Calculated properties

HSE06+SOC gives electrons in CuScS2 (P3m1) a Seebeck coefficient at 900 K and a carrier concentration of 1e+18 cm⁻³ of -752 μV K⁻¹, a Seebeck coefficient at 900 K and a carrier concentration of 1e+19 cm⁻³ of -554 μV K⁻¹, a Seebeck coefficient at 900 K and a carrier concentration of 1e+20 cm⁻³ of -358 μV K⁻¹ and a Seebeck coefficient at 900 K and a carrier concentration of 1e+21 cm⁻³ of -179 μV K⁻¹.